First-principles data

Al3Ru2 (I4/mmm), Ga_Ru defect, 1 out of 18 | DFT (r2SCAN) | DOS near EF (about ±0.4 eV) 0.236 states/eV per atom
Fe6BSi2 (P31m) | DFT (r2SCAN) | DOS near EF (about ±0.4 eV) 0.421 states/eV per atom | spin polarisation of the electronic states near the Fermi level -54.01 % | largest atomic spin magnetic moment 2.486 Bohr magnetons